Simulation summary

Fm-3m Rh2P (111) on P63/mmc CaIn2P2 (0001) / r2SCAN+rVV10 (remark: this method failed a lab check: work of separation) / work of separation W_sep: 2.89 J/m^2
Pmmn Cu3Sn (100) on Im-3m Ta (110) / r2SCAN+rVV10 / work of separation W_sep: 3.56 J/m^2 / shortest distance across the interface: 2.58 Å / ΔΦ (Cu3Sn relative to Ta): -0.26 eV
I4/mmm WSi2(101) on P42/mnm MnO2(110) / r2SCAN+rVV10 (remark: this method failed a lab check: work of separation) / work of separation W_sep: 2.09 J/m^2
P4/nmm LaCuOSe(102) on P-4m2 Si3Ge(110) [diamond structure (100)] / r2SCAN+rVV10 / work of separation W_sep: 1.07 J/m^2 / shortest distance across the interface: 1.67 Å / interface dipole barrier: -1.20 eV